Computed values

| Compound | System | Theory | Remark | Result |
|---|---|---|---|---|
| Ti in place of one Al atom 4.2 Å below the Al/Ru-terminated RuAl(110) surface | - | RPBE on rescaled rev-vdW-DF2 geometries | the same calculation in rev-vdW-DF2 missed its lab check on pure metals | substitution energy (Ti taken from solid Ti, Al returned to solid Al) -0.57 eV |
| Ni in place of one Pd atom in the top plane of the Pd(111) surface | - | BEEF-vdW on rescaled rev-vdW-DF2 geometries | the same calculation in rev-vdW-DF2 missed its lab check on pure metals; magnetic, but relaxed without spin | substitution energy (Ni taken from ferromagnetic solid Ni, Pd returned to solid Pd) 0.36 eV |
| Pt in place of one Al atom 1.1 Å below the Al-terminated Al3Ta(110) surface | - | rev-vdW-DF2 | this method missed its lab check on pure metals | substitution energy (Pt taken from solid Pt, Al returned to solid Al) -0.64 eV; segregation energy (from the like site 4.0 Å deep, negative if this site is favored) -0.65 eV |
| Ir(111) with one Ir atom 4.4 Å below the surface replaced by Ag | - | RPBE on rescaled rev-vdW-DF2 geometries | the same calculation in rev-vdW-DF2 missed its lab check on pure metals | substitution energy (Ag taken from solid Ag, Ir returned to solid Ir) 1.62 eV |
| substitutional F on one Si site 0.4 Å below the Si-terminated TaSi₂(101̄2) surface | F relaxes off the site | rev-vdW-DF2 | this method missed its lab check on pure metals | substitution energy (F taken from gaseous HF minus ½ H2, Si returned to solid Si) -0.77 eV; segregation energy (from the like site 4.2 Å deep, negative if this site is favored) -3.72 eV |
| one ruthenium atom replacing titanium at a lattice site 1.3 Å below the terminating aluminum layer of the gamma-phase TiAl (110) surface | indices of the four-atom cell | BEEF-vdW on rescaled rev-vdW-DF2 geometries | the same calculation in rev-vdW-DF2 missed its lab check on pure metals | substitution energy (Ru taken from solid Ru, Ti returned to solid Ti) -0.49 eV; segregation energy (from the like site 4.2 Å deep, negative if this site is favored) -0.46 eV |
| Rh(110) with one Rh atom 4.0 Å below the surface replaced by I | - | RPBE on rescaled rev-vdW-DF2 geometries | the same calculation in rev-vdW-DF2 missed its lab check on pure metals | substitution energy (I taken from gaseous HI minus ½ H2, Rh returned to solid Rh) 2.66 eV; segregation energy (from the like site 5.2 Å deep, negative if this site is favored) -0.10 eV |
| Ta(110) with one Ta atom 2.2 Å below the surface replaced by Mn | - | BEEF-vdW on rescaled rev-vdW-DF2 geometries | the same calculation in rev-vdW-DF2 missed its lab check on pure metals; a lower magnetic state may have been missed | substitution energy (Mn taken from a free Mn atom, Ta returned to solid Ta) -3.27 eV |
| one Hf atom filling a single Si vacancy 0.6 Å beneath the Co/Si-terminated (100) facet of CoSi | - | rev-vdW-DF2 | this method missed its lab check on pure metals; the clean slab may be magnetic | substitution energy (Hf taken from solid Hf, Si returned to solid Si) 0.22 eV |
| N-terminated (101̄1) surface of epsilon-phase TaN containing one Si-on-Ta point defect at a depth of 0.9 Å | - | RPBE on rescaled rev-vdW-DF2 geometries | the same calculation in rev-vdW-DF2 missed its lab check on pure metals | substitution energy (Si taken from solid Si, Ta returned to solid Ta) 1.73 eV; segregation energy (from the like site 3.3 Å deep, negative if this site is favored) -0.84 eV |
| one As atom filling a single Sc vacancy 4.9 Å beneath the Al/Sc-terminated (111) facet of Al₃Sc | As relaxes off the site | RPBE on rescaled rev-vdW-DF2 geometries | the same calculation in rev-vdW-DF2 missed its lab check on pure metals | substitution energy (As taken from gaseous AsH3 minus 3/2 H2, Sc returned to solid Sc) 2.46 eV |
| Sn in place of one W atom 4.6 Å below the W(100) surface | - | BEEF-vdW on rescaled rev-vdW-DF2 geometries | the same calculation in rev-vdW-DF2 missed its lab check on pure metals | substitution energy (Sn taken from solid α-Sn, W returned to solid W) 2.24 eV |
| single Ir-for-Mo substitution 1.1 Å under the terminating Si plane of tetragonal MoSi₂(112) | - | BEEF-vdW on rescaled rev-vdW-DF2 geometries | the same calculation in rev-vdW-DF2 missed its lab check on pure metals | substitution energy (Ir taken from solid Ir, Mo returned to solid Mo) -0.19 eV; segregation energy (from the like site 5.0 Å deep, negative if this site is favored) -0.65 eV |
| substitutional Ge on one Si site 1.9 Å below the Si-terminated NbSi₂(101̄2) surface | - | r2SCAN+rVV10 on rescaled rev-vdW-DF2 geometries | the same calculation in rev-vdW-DF2 missed its lab check on pure metals | substitution energy (Ge taken from solid Ge, Si returned to solid Si) 0.47 eV; segregation energy (from the like site 4.1 Å deep, negative if this site is favored) 0.09 eV |
| Si-terminated CoSi₂(111) with one Si atom in the surface plane replaced by P | - | BEEF-vdW on rescaled rev-vdW-DF2 geometries | the same calculation in rev-vdW-DF2 missed its lab check on pure metals; the thin clean slab is slightly more stable with its upper planes slid | substitution energy (P taken from gaseous PH3 minus 3/2 H2, Si returned to solid Si) -0.85 eV; segregation energy (from the like site 6.1 Å deep, negative if this site is favored) -0.79 eV |
| Zr_Ti in a-TiN | mean over sites | RPBE on r2SCAN geometries | not checked against measurements; a learned potential made the glass | substitution energy (against bulk Zr and bulk Ti) -0.03 eV |
| Ti in place of one Mo atom 0.7 Å below the stepped Mo(321) surface | - | rev-vdW-DF2 | this method missed its lab check on pure metals | substitution energy (Ti taken from solid Ti, Mo returned to solid Mo) -0.98 eV; segregation energy (from the like site 4.0 Å deep, negative if this site is favored) -0.12 eV |
| one Ga atom filling a single Si vacancy 4.9 Å beneath the Ni/Si-terminated (111) facet of NiSi | axes b < a < c | BEEF-vdW on rescaled rev-vdW-DF2 geometries | the same calculation in rev-vdW-DF2 missed its lab check on pure metals | substitution energy (Ga taken from gaseous GaH3 minus 3/2 H2, Si returned to solid Si) -1.12 eV |
| Sb in place of one Si atom 3.0 Å below the Si-terminated NiSi2(111) surface | - | BEEF-vdW on rescaled rev-vdW-DF2 geometries | the same calculation in rev-vdW-DF2 missed its lab check on pure metals | substitution energy (Sb taken from gaseous SbH3 minus 3/2 H2, Si returned to solid Si) 0.38 eV; segregation energy (from the like site 4.6 Å deep, negative if this site is favored) -0.03 eV |
| one Si atom filling a single Ni vacancy 0.2 Å beneath the Al/Ni-terminated (110) facet of NiAl | - | r2SCAN+rVV10 on rescaled rev-vdW-DF2 geometries | the same calculation in rev-vdW-DF2 missed its lab check on pure metals | substitution energy (Si taken from solid Si, Ni returned to ferromagnetic solid Ni) 0.73 eV; segregation energy (from the like site 4.2 Å deep, negative if this site is favored) -1.49 eV |
| single In-for-Cu substitution 1.0 Å under the terminating Al plane of θ-CuAl₂(001) | In relaxes off the site | RPBE on rescaled rev-vdW-DF2 geometries | the same calculation in rev-vdW-DF2 missed its lab check on pure metals | substitution energy (In taken from gaseous InH3 minus 3/2 H2, Cu returned to solid Cu) -1.00 eV; segregation energy (from the like site 3.5 Å deep, negative if this site is favored) -1.23 eV |
| single Mo-for-W substitution 1.2 Å under the terminating Si plane of tetragonal WSi₂(112) | - | r2SCAN+rVV10 on rescaled rev-vdW-DF2 geometries | the same calculation in rev-vdW-DF2 missed its lab check on pure metals | substitution energy (Mo taken from solid Mo, W returned to solid W) -0.54 eV; segregation energy (from the like site 5.1 Å deep, negative if this site is favored) -0.01 eV |
| N in place of one Ti atom 0.2 Å below the TiN(100) surface | N relaxes off the site | RPBE on rescaled rev-vdW-DF2 geometries | the same calculation in rev-vdW-DF2 missed its lab check on pure metals; metastable, as the impurity lies over 1 eV lower away from the site | substitution energy (N taken from gaseous NH3 minus 3/2 H2, Ti returned to solid Ti) 6.68 eV |
| substitutional Si on one Al site 1.1 Å below the Al-terminated Al₃Ti(110) surface | - | r2SCAN+rVV10 on rescaled rev-vdW-DF2 geometries | the same calculation in rev-vdW-DF2 missed its lab check on pure metals | substitution energy (Si taken from solid Si, Al returned to solid Al) -0.16 eV; segregation energy (from the like site 4.0 Å deep, negative if this site is favored) 0.13 eV |
| one B atom filling a single Pt vacancy 4.0 Å beneath the Si-terminated (011) facet of PtSi | axes b < a < c, B relaxes off the site | BEEF-vdW on rescaled rev-vdW-DF2 geometries | the same calculation in rev-vdW-DF2 missed its lab check on pure metals | substitution energy (B taken from gaseous BH3 minus 3/2 H2, Pt returned to solid Pt) 1.56 eV |
| one S atom filling a single Rh vacancy 0.2 Å beneath the Al/Rh-terminated (110) facet of RhAl | S relaxes off the site | rev-vdW-DF2 | this method missed its lab check on pure metals; metastable, as the impurity lies lower away from the site | substitution energy (S taken from gaseous H2S minus H2, Rh returned to solid Rh) 0.19 eV; segregation energy (from the like site 4.3 Å deep, negative if this site is favored) -3.35 eV |
| Ru(0001) with one Ru atom 4.2 Å below the surface replaced by Sb | - | RPBE on rescaled rev-vdW-DF2 geometries | the same calculation in rev-vdW-DF2 missed its lab check on pure metals | substitution energy (Sb taken from gaseous SbH3 minus 3/2 H2, Ru returned to solid Ru) -0.04 eV |
| one B atom filling a single Co vacancy 4.1 Å beneath the Al/Co-terminated (110) facet of CoAl | - | rev-vdW-DF2 | this method missed its lab check on pure metals; run without spin, though it may be magnetic | substitution energy (B taken from gaseous BH3 minus 3/2 H2, Co returned to ferromagnetic solid Co) 1.83 eV |
| K_Ta in a-TaN | mean over sites | PBEsol on r2SCAN geometries | not checked against measurements; a learned potential made the glass | substitution energy (against bulk K and bulk Ta) 3.55 eV |
| Si-terminated C54 TiSi₂(111) slab with Rh substituted at one Si site 0.6 Å below the surface | axes a < b < c, Rh relaxes off the site | RPBE on rescaled rev-vdW-DF2 geometries | the same calculation in rev-vdW-DF2 missed its lab check on pure metals; the clean surface is partly reconstructed; metastable, as a structure with a displaced host atom lies lower | substitution energy (Rh taken from solid Rh, Si returned to solid Si) 0.34 eV; segregation energy (from the like site 4.4 Å deep, negative if this site is favored) -0.05 eV |
| Si in place of one Ti atom 3.8 Å below the Si/Ti-terminated Ti5Si3(0001) surface | - | rev-vdW-DF2 | this method missed its lab check on pure metals | substitution energy (Si taken from solid Si, Ti returned to solid Ti) 1.60 eV |
| substitutional S on one Si site 4.5 Å below the Si-terminated IrSi(011) surface | axes b < a < c | r2SCAN+rVV10 on rescaled rev-vdW-DF2 geometries | the same calculation in rev-vdW-DF2 missed its lab check on pure metals; a whole plane shifted sideways, so it may depend on the slab's size | substitution energy (S taken from gaseous H2S minus H2, Si returned to solid Si) 1.74 eV |